HfTiSe₃Te (P2₁/m), Cuᵢ[0], 24-atom cell, chemical potentials of the pure elements
functional: DFT (r2SCAN)
remark: doubtful: it includes the strain energy of another functional's geometry
defect formation enthalpy ΔH_f: 0.35 eV

ordered Zn₀.₂₅Cd₀.₇₅Se (P4̄3m), Zn(Cd)[0], 32-atom cell, chemical potentials of the pure elements
functional: vdW-DF-cx
remark: doubtful: it includes the strain energy of another functional's geometry
defect formation enthalpy ΔH_f: -0.11 eV

CaPt3P (Pm), neutral P vacancy, 30-atom cell, from the pure elements
functional: DFT (PBEsol)
defect formation enthalpy ΔH_f: 2.53 eV

Hf₄ZrN₄ (I4/m), Hf(Zr)[0], 36-atom cell, chemical potentials of the pure elements
functional: MACE-MPA-0 (machine-learned potential)
defect formation enthalpy ΔH_f: 0.05 eV

Hf₄Ru₇Si₆ (Im3̄m), v(Ru)[0] (6-fold site), 34-atom cell, chemical potentials of the pure elements
functional: WC
remark: doubtful: it includes the strain energy of another functional's geometry
defect formation enthalpy ΔH_f: 4.36 eV

Sr2CoNbO6 (Fm-3m), neutral Sr-on-Nb antisite, 40-atom cell, from the pure elements
functional: mBEEF
remark: doubtful: it includes the strain energy of another functional's geometry
defect formation enthalpy ΔH_f: 9.27 eV

Hf₆FeSe₂ (P31m), v(Se)[0], 27-atom cell, chemical potentials of the pure elements
functional: r2SCAN-L
remark: doubtful: it includes the strain energy of another functional's geometry
defect formation enthalpy ΔH_f: 3.87 eV

Ti₆TaSiC₄ (P6̄m2), v(C)[0] (site 1 of 2), 48-atom cell, chemical potentials of the pure elements
functional: DFT (r2SCAN)
defect formation enthalpy ΔH_f: 2.55 eV

CoAl₃ (P1̄), Co(Al)[0] (site 1 of 7), 32-atom simulation cell, Co-rich chemical potentials
functional: r2SCAN+rVV10
defect formation enthalpy ΔH_f: 0.53 eV

Zr₃AlS (Cmcm), Al(Zr)[0] (15-fold site), 30-atom cell, chemical potentials of the pure elements
functional: PET-MAD-S 1.6 (machine-learned potential)
defect formation enthalpy ΔH_f: 1.93 eV

BaCuSi2O6 (I4/mmm), neutral H interstitial, 40-atom cell, from the pure elements
functional: PET-OMat-S+D3(BJ) (machine-learned potential)
defect formation enthalpy ΔH_f: 1.65 eV

GeC (P2/m), neutral C vacancy (site 2 of 2), 32-atom cell, Ge-rich
functional: DFT-LDA
remark: doubtful: it includes the strain energy of another functional's geometry
defect formation enthalpy ΔH_f: 3.54 eV